Calculated properties

MoNi<sub>3</sub>O<sub>6</sub> (R3), transition: Néel
functional: r2SCAN+U fit to orders, Monte Carlo
T_N (fit to magnetic configurations): 42 K

Ca<sub>2</sub>FeMo<sub>3</sub>O<sub>12</sub> (I4<sub>1</sub>/a), transition: Néel
functional: r2SCAN+U fit to orders, Monte Carlo
T_N (fit to magnetic configurations): 3.0 K